First-principles data

InGaZnO4 in the amorphous phase, O atom (bonded to 2 Ga; to 1 In, 1 Ga and 1 Zn without the defect; 2.74 Å from the defect) at an O vacancy (charge +2; the missing O was bonded to 1 In and 2 Ga; nearest metals In at 2.1 Å, Ga at 2.6 Å, Ga at 2.7 Å, Ga at 2.8 Å and Zn at 3.0 Å) / DFT (r2SCAN) (remark: not checked against measurements; a learned potential made the glass; includes a lasting rearrangement of the glass; without the cell's charged background, about 0.2 eV higher per unit of positive charge; with the core hole its sign may differ) / O 1s BE shift (initial state only) vs. mean O BE of the defect-free film -0.43 eV / O 1s BE shift (initial state only, same atom, defective minus pristine) -0.28 eV